Ga10As13I3 (Pm-3); r²SCAN; magnetic moment 0.00 μB/atom